First-principles data

compound, symmetry, case, method, result
MgSc₂Ir, "P4/mmm, no. 123", "(110) surface plane, film thickness 13.2 Å", HSE03, electronic density of states near the Fermi level (within about 0.2 eV) 0.525 states/eV per atom
Ba₃In₃Ga₂, "P6₃/mmc, no. 194", "neutral vacant In site (Vac_{In}), periodic cell with 32 atoms", r²SCAN, greatest distance moved by any host atom 0.190 Å